Calculated properties

## zinc-blende ZnSe, native Se interstitial (Seᵢ), ground-state configuration in each charge state
r2SCAN results
remark: not checked against measurements
lowest principal value of the elastic dipole (positive if it expands the crystal) (charge 0): 8.9 eV
middle principal value of the elastic dipole (positive if it expands the crystal) (charge 0): 12.3 eV
highest principal value of the elastic dipole (positive if it expands the crystal) (charge 0): 14.8 eV

## zinc-blende InP, Mg-P pair (Mg_In–P_In), ground-state configuration in each charge state
r2SCAN results
lowest principal value of the elastic dipole (positive if it expands the crystal) (charge -1, Fermi level at the valence band top): -9.6 eV
middle principal value of the elastic dipole (positive if it expands the crystal) (charge -1, Fermi level at the valence band top): -9.3 eV
highest principal value of the elastic dipole (positive if it expands the crystal) (charge -1, Fermi level at the valence band top): -0.1 eV

## 4H-SiC (space group P63mc), B on C's site next to Mg on Si's site, in its lowest form at each charge
r2SCAN results
remark: not checked against measurements
lowest principal value of the elastic dipole (positive if it expands the crystal) (charge -2, Fermi level at the valence band top): 14.8 eV
middle principal value of the elastic dipole (positive if it expands the crystal) (charge -2, Fermi level at the valence band top): 19.0 eV
highest principal value of the elastic dipole (positive if it expands the crystal) (charge -2, Fermi level at the valence band top): 19.0 eV

## cubic Y₂O₃, Ca-F pair (Ca_Y–F_O), ground-state configuration in each charge state
HSE06 results
remark: not checked against measurements
lowest principal value of the elastic dipole (positive if it expands the crystal) (charge 0): 1.8 eV
middle principal value of the elastic dipole (positive if it expands the crystal) (charge 0): 2.6 eV
highest principal value of the elastic dipole (positive if it expands the crystal) (charge 0): 3.1 eV